Computed values

With r2SCAN+rVV10, we obtain for CdZnSe2 in P-4m2 a net magnetic moment μ of 0.00 Bohr magnetons per atom.